Computed values

We ran PBEsol+D3(BJ)-ATM on tetragonal Cs2SnCl4I2 (space group No. 139) and found that its formation energy from the elements is -1.59 eV atom⁻¹.

We ran r2SCAN+D3(BJ) on orthorhombic La2GaSn (space group No. 38) (remark: doubtful: it includes the strain energy of another functional's geometry) and found that its formation energy from the elements is -0.84 eV atom⁻¹.

We ran GGA-PBEsol on Hf2B3C (space group Imm2) and found that its formation energy from the elements is -0.71 eV atom⁻¹.

We ran GGA-PBEsol on monoclinic Na2HgSnSSe3 (space group No. 8) and found that its formation energy from the elements is -0.60 eV atom⁻¹.

When HfThCl8 (space group I-4m2) is calculated with PET-MAD-S 1.6 (machine-learned potential), the formation energy from the elements is -2.24 eV atom⁻¹.

When Mn5Ge (space group Cmmm) is calculated with GGA-PBEsol (remark: doubtful), the formation energy from the elements is -0.10 eV atom⁻¹.

When hexagonal Zr3In (space group No. 194) is calculated with LDA, the formation energy from the elements is -0.29 eV atom⁻¹.

We ran vdW-DF2 on Ti2V3Ni (space group R-3m) and found that its formation energy from the elements is -0.12 eV atom⁻¹.